Calculations on [La(NH3)(OH)(H2O)7]²⁺ in aqueous solution (tricapped trigonal prismatic, singlet) with B3LYP-D4/C-PCM with 12 explicit outer waters yield a d_av(La–N_ammine) of 2.729 Å, a d_avg(La–OH) of 2.520 Å, a mean La–O(water) bond distance of 2.703 Å, a number of solute–outer water hydrogen bonds with the solute as donor of 13 and a number of H-bonds accepted by the solute from the outer waters of 6.